Calculated properties

At the HSE06 on r2SCAN geometries level, ZnO (P63mc) at a doping level of 2.6×10²¹ cm⁻³ (6.25% substitution of O by Br) (regularly spaced neutral dopants, constrained to the pristine r2SCAN cell, no SO coupling) (remark: this method missed its lab check) shows a m*_opt (electrons) of 0.536 mₑ and a ħω_p of 2.61 eV. According to LAK on r2SCAN geometries, 3C-SiC (F-43m) with Bi on 1.56% of the C sites (7.6×10²⁰ cm⁻³) (periodic array of neutral dopants, at the undoped r2SCAN lattice, no spin-orbit coupling) (remark: the same calculation in HSE06 missed its lab check; the mass is rough, as the band is strongly mixed) has a m*_opt (electrons) of 0.341 mₑ and a ħω_p of 1.75 eV. According to HSE06 on r2SCAN geometries, cubic SiC (3C, F-43m) doped with 7.6×10²⁰ cm⁻³ Sb (1.56% of the C sites) (regularly spaced neutral dopants, constrained to the pristine r2SCAN cell, no SO coupling) (remark: this method missed its lab check) has a m*_opt (electrons) of 0.329 mₑ and a ħω_p of 1.78 eV. At the HSE06 on r2SCAN geometries level, As-doped SnO2 (P42/mnm, 4.17% of Sn sites substituted, 1.1×10²¹ cm⁻³) (regularly spaced neutral dopants, constrained to the pristine r2SCAN cell, no SO coupling) (remark: this method missed its lab check) shows a m*_opt (electrons) of 0.393 mₑ and a ħω_p of 2.01 eV. According to TASK on r2SCAN geometries, F-43m SiGe containing 2.2×10²⁰ cm⁻³ of Bi_Si defects (0.926% of Si sites) (ordered alloy, neutral dopants in a periodic supercell, undoped r2SCAN lattice parameters, without SOC) (remark: the same calculation in HSE06 missed its lab check) has a m*_opt (electrons) of 0.307 mₑ and a ħω_p of 0.987 eV. According to TASK on r2SCAN geometries, SiC (polytype 3C, space group F-43m, dopant Te, Si-site dopant occupancy 6.25%, concentration 3.0×10²¹ cm⁻³) (regularly spaced neutral dopants, constrained to the pristine r2SCAN cell, no SO coupling) (remark: the same calculation in HSE06 missed its lab check) has a m*_opt (electrons) of 0.454 mₑ and a ħω_p of 4.29 eV. At the LAK on r2SCAN geometries level, SiC (polytype 3C, space group F-43m, dopant Sb, C-site dopant occupancy 3.12%, concentration 1.5×10²¹ cm⁻³) (regularly spaced neutral dopants, constrained to the pristine r2SCAN cell, no SO coupling) (remark: the same calculation in HSE06 missed its lab check) shows a m*_opt (electrons) of 0.370 mₑ and a ħω_p of 2.37 eV. At the r2SCAN level, InGaZnO4 (R3m) with Zr on 25% of the In sites (3.1×10²¹ cm⁻³) (crystal with Ga and Zn in separate layers, periodic array of neutral dopants, at the undoped r2SCAN lattice, no spin-orbit coupling) (remark: the same calculation in HSE06 missed its lab check) shows a m*_opt (electrons) of 0.743 mₑ and a ħω_p of 2.38 eV. At the r2SCAN level, GaAs (F-43m) with Ge on 1.56% of the Ga sites (3.4×10²⁰ cm⁻³) (periodic array of neutral dopants, at the undoped r2SCAN lattice, no spin-orbit coupling) (remark: the same calculation in HSE06 missed its lab check; the sampled k-points may miss some valleys) shows a m*_opt (electrons) of 0.179 mₑ and a ħω_p of 1.63 eV. According to LAK on r2SCAN geometries, InAs (F-43m) with Si on 3.12% of the In sites (5.6×10²⁰ cm⁻³) (periodic array of neutral dopants, at the undoped r2SCAN+rVV10 lattice, no spin-orbit coupling) (remark: the same calculation in HSE06 missed its lab check; the sampled k-points may miss some valleys) has a m*_opt (electrons) of 0.263 mₑ and a ħω_p of 1.71 eV. According to HSE06 on r2SCAN geometries, Ta-substituted InGaZnO4 (R3m, 25% of the Zn sublattice, 3.1×10²¹ cm⁻³) (gallium and zinc occupying different crystal layers, neutral dopant superlattice, r2SCAN cell parameters of the undoped host, site symmetry m (Cs), SOC excluded) (remark: this method missed its lab check; another form is close in energy, and other methods may prefer it) has a m*_opt (electrons) of 0.732 mₑ and a ħω_p of 3.40 eV. At the TASK on r2SCAN geometries level, InP (F-43m) with Si on 1.56% of the In sites (3.1×10²⁰ cm⁻³) (periodic array of neutral dopants, at the undoped r2SCAN+rVV10 lattice, no spin-orbit coupling) (remark: the same calculation in HSE06 missed its lab check; the band is ill-defined at some k-points; the sampled k-points may miss some valleys) shows a m*_opt (electrons) of 0.294 mₑ and a ħω_p of 1.20 eV. According to TASK on r2SCAN geometries, 4H-SiC (P63mc) with As on 2.08% of the C sites (1.0×10²¹ cm⁻³) (periodic array of neutral dopants, site beside 4 Si (hexagonal), at the undoped r2SCAN lattice, site symmetry 3m, no spin-orbit coupling) (remark: the same calculation in HSE06 missed its lab check; another form is close in energy, and other methods may prefer it) has a m*_opt (electrons) of 0.424 mₑ and a ħω_p of 1.81 eV. According to TASK on r2SCAN geometries, niobium-doped P6₃mc ZnO with 2.08% substitution on the zinc sublattice (8.8×10²⁰ dopant atoms/cm³) (periodic array of neutral dopants, at the undoped r2SCAN lattice, site symmetry m, no spin-orbit coupling) (remark: the same calculation in HSE06 missed its lab check; another form is close in energy, and other methods may prefer it; dopant states pin the Fermi level, so the carrier count is an estimate) has a m*_opt (electrons) of 0.489 mₑ and a ħω_p of 2.02 eV. At the LAK on r2SCAN geometries level, F-43m InP containing 7.3×10²⁰ cm⁻³ of S_P defects (3.7% of P sites) (periodically arranged neutral impurities, cell dimensions from r2SCAN+rVV10 for the undoped crystal, no spin-orbit interaction) (remark: the same calculation in HSE06 missed its lab check; the sampled k-points may miss some valleys) shows a m*_opt (electrons) of 0.309 mₑ and a ħω_p of 1.80 eV. At the HSE06 on r2SCAN geometries level, H-doped β-Ga2O3 (C2/m, 1.67% of O sites substituted, 9.5×10²⁰ cm⁻³) (ordered neutral dopants, 3 Ga neighbors (1 tetrahedral), undoped-host lattice (r2SCAN), site sym. m, w/o SOC) (remark: this method missed its lab check; another form is close in energy, and other methods may prefer it) shows a m*_opt (electrons) of 0.491 mₑ and a ħω_p of 1.64 eV.